Simulation summary

Crystal & Space group & Case & Method & Remark & Formation energy [eV] \\
\hline
ScCu9In2 & C2/m & neutral In vacancy, 36-atom cell, from the pure elements & PET-MAD-S 1.6 (machine-learned potential) & - & 1.53 \\
NbCuSe$_2$ & P6$_3$mc & neutral interstitial Cu ($\mathrm{Cu_{i}}$), 32-atom supercell, elemental reference states & DFT-HSE06 & doubtful: it includes the strain energy of another functional's geometry & 1.62 \\